monoclinic Ba(C2H2O4)(C2O4)·2H2O [No. 15] by r2SCAN+rVV10 -> Ba 5p orbital occupancy per atom 6.0, band center ε_5p − E_VBM of occupied Ba states -9.96 eV, H 1s orbital occupancy per atom 0.4, band center ε_1s − E_VBM of occupied H states -6.87 eV, C 2p orbital occupancy per atom 1.8, band center ε_2p − E_VBM of occupied C states -6.20 eV
tetragonal YPd2O4 [No. 88] by r2SCAN meta-GGA -> Y 4d orbital occupancy per atom 1.1, band center ε_4d − EF of occupied Y states -3.67 eV, Pd 4d orbital occupancy per atom 8.4, band center ε_4d − EF of occupied Pd states -2.82 eV, O 2p orbital occupancy per atom 4.9, band center ε_2p − EF of occupied O states -3.32 eV
MnAu6Ga2 [C2/c] by r2SCAN meta-GGA -> Mn 3d orbital occupancy per atom 5.4, band center ε_3d − EF of occupied Mn states -3.51 eV, Au 5d orbital occupancy per atom 9.7, band center ε_5d − EF of occupied Au states -4.85 eV, Ga 4s orbital occupancy per atom 1.4, band center ε_4s − EF of occupied Ga states -6.67 eV
orthorhombic BaTiOF4 [No. 57] by r2SCAN meta-GGA -> F 2p orbital occupancy per atom 5.7, band center ε_2p − E_VBM of occupied F states -2.45 eV
tetragonal Ba5AuIn4 [No. 123] by r2SCAN meta-GGA -> In 5p orbital occupancy per atom 2.6, band center ε_5p − EF of occupied In states -1.00 eV
cubic LiTiCoGe [No. 216] by r2SCAN meta-GGA -> Ti 3d orbital occupancy per atom 3.0, band center ε_3d − E_VBM of occupied Ti states -1.50 eV, Co 3d orbital occupancy per atom 8.0, band center ε_3d − E_VBM of occupied Co states -1.42 eV, Ge 4s orbital occupancy per atom 1.4, band center ε_4s − E_VBM of occupied Ge states -9.19 eV
C8H8CuN4NaO2Se4 [P21/c] by r2SCAN+rVV10 -> Cu 3d orbital occupancy per atom 9.5, band center ε_3d − E_VBM of occupied Cu states -3.67 eV, C 2p orbital occupancy per atom 2.4, band center ε_2p − E_VBM of occupied C states -6.08 eV, O 2p orbital occupancy per atom 5.0, band center ε_2p − E_VBM of occupied O states -5.49 eV
rhombohedral K4UNp3S8 [No. 166] by r2SCAN+rVV10 -> K 3p orbital occupancy per atom 6.0, band center ε_3p − EF of occupied K states -15.09 eV, U 6d orbital occupancy per atom 2.0, U 5f orbital occupancy per atom 3.1, band center ε_5f − EF of occupied U states -0.48 eV, Np 6d orbital occupancy per atom 1.9
orthorhombic SrPtIn2 [No. 63] by r2SCAN meta-GGA -> Pt 5d orbital occupancy per atom 9.2, band center ε_5d − EF of occupied Pt states -3.27 eV, In 5s orbital occupancy per atom 1.3, band center ε_5s − EF of occupied In states -5.67 eV, In 5p orbital occupancy per atom 2.3, band center ε_5p − EF of occupied In states -2.78 eV
orthorhombic RbPbCuF6 [No. 74] by r2SCAN+U -> Cu 3d orbital occupancy per atom 8.7, band center ε_3d − E_VBM of occupied Cu states -6.19 eV, F 2p orbital occupancy per atom 5.6, band center ε_2p − E_VBM of occupied F states -3.09 eV
cubic Ca6Mg2O [No. 225] by r2SCAN meta-GGA -> O 2p orbital occupancy per atom 5.5, band center ε_2p − EF of occupied O states -5.14 eV
orthorhombic BaIn2Te2Se2 [No. 66] by r2SCAN+rVV10 -> Ba 5p orbital occupancy per atom 6.0, band center ε_5p − E_VBM of occupied Ba states -12.61 eV, In 5s orbital occupancy per atom 1.1, band center ε_5s − E_VBM of occupied In states -5.39 eV, In 5p orbital occupancy per atom 1.7, Te 5s orbital occupancy per atom 1.8
orthorhombic HfZrCoCu [No. 38] by r2SCAN meta-GGA -> Hf 5d orbital occupancy per atom 3.2, band center ε_5d − EF of occupied Hf states -2.14 eV, Zr 4d orbital occupancy per atom 3.2, band center ε_4d − EF of occupied Zr states -2.15 eV, Co 3d orbital occupancy per atom 7.8, band center ε_3d − EF of occupied Co states -2.05 eV
tetragonal Mg2Pd9Sb [No. 123] by r2SCAN meta-GGA -> Pd 4d orbital occupancy per atom 9.4, band center ε_4d − EF of occupied Pd states -2.60 eV, Sb 5s orbital occupancy per atom 1.6, band center ε_5s − EF of occupied Sb states -9.61 eV, Sb 5p orbital occupancy per atom 3.0, band center ε_5p − EF of occupied Sb states -4.87 eV
monoclinic GaRhF6 [No. 12] by r2SCAN+rVV10 -> F 2p orbital occupancy per atom 5.5, band center ε_2p − E_VBM of occupied F states -4.41 eV
monoclinic Nb4CoRu5 [No. 12] by r2SCAN meta-GGA -> Nb 4d orbital occupancy per atom 4.1, band center ε_4d − EF of occupied Nb states -3.22 eV, Co 3d orbital occupancy per atom 7.7, band center ε_3d − EF of occupied Co states -2.65 eV, Ru 4d orbital occupancy per atom 7.3, band center ε_4d − EF of occupied Ru states -3.02 eV
tetragonal YRuIrB2 [No. 119] by r2SCAN meta-GGA -> Y 4d orbital occupancy per atom 1.8, band center ε_4d − EF of occupied Y states -2.93 eV, Ru 4d orbital occupancy per atom 7.3, band center ε_4d − EF of occupied Ru states -3.03 eV, Ir 5d orbital occupancy per atom 7.8, band center ε_5d − EF of occupied Ir states -3.89 eV
tetragonal Y2FePt4Ge3 [No. 115] by r2SCAN meta-GGA -> Y 4d orbital occupancy per atom 2.0, band center ε_4d − EF of occupied Y states -2.72 eV, Fe 3d orbital occupancy per atom 6.6, band center ε_3d − EF of occupied Fe states -3.24 eV, Pt 5d orbital occupancy per atom 9.0, band center ε_5d − EF of occupied Pt states -4.11 eV
tetragonal indium bismuthide (InBi) [No. 129] by r2SCAN+rVV10 -> In 5s orbital occupancy per atom 1.3, band center ε_5s − EF of occupied In states -4.76 eV, In 5p orbital occupancy per atom 1.7, Bi 6s orbital occupancy per atom 1.8, band center ε_6s − EF of occupied Bi states -10.40 eV, Bi 6p orbital occupancy per atom 3.1
monoclinic PdNpI6 [No. 12] by r2SCAN+rVV10 -> Pd 4d orbital occupancy per atom 9.1, band center ε_4d − E_VBM of occupied Pd states -2.00 eV, Np 6d orbital occupancy per atom 2.3, Np 5f orbital occupancy per atom 4.0, band center ε_5f − E_VBM of occupied Np states -0.82 eV, I 5p orbital occupancy per atom 5.1
tetragonal K8CaTe6 [No. 121] by r2SCAN+rVV10 -> K 3p orbital occupancy per atom 6.0, band center ε_3p − EF of occupied K states -13.61 eV, Te 5s orbital occupancy per atom 1.8, band center ε_5s − EF of occupied Te states -9.20 eV, Te 5p orbital occupancy per atom 5.2, band center ε_5p − EF of occupied Te states -0.73 eV
orthorhombic Fe3CoNi2 [No. 65] by r2SCAN meta-GGA -> Fe 3d orbital occupancy per atom 6.7, band center ε_3d − EF of occupied Fe states -3.34 eV, Co 3d orbital occupancy per atom 7.8, band center ε_3d − EF of occupied Co states -2.67 eV, Ni 3d orbital occupancy per atom 8.8, band center ε_3d − EF of occupied Ni states -2.57 eV
tetragonal Ta2MnFeIr2Zn2 [No. 115] by r2SCAN meta-GGA -> Ta 5d orbital occupancy per atom 4.2, band center ε_5d − EF of occupied Ta states -3.00 eV, Mn 3d orbital occupancy per atom 5.7, band center ε_3d − EF of occupied Mn states -3.00 eV, Fe 3d orbital occupancy per atom 6.9, band center ε_3d − EF of occupied Fe states -2.07 eV
triclinic C14H10CuI2O5 [No. 2] by r2SCAN+rVV10 -> Cu 3d orbital occupancy per atom 9.2, band center ε_3d − E_VBM of occupied Cu states -2.11 eV, H 1s orbital occupancy per atom 0.6, band center ε_1s − E_VBM of occupied H states -5.98 eV, C 2p orbital occupancy per atom 2.7, band center ε_2p − E_VBM of occupied C states -4.87 eV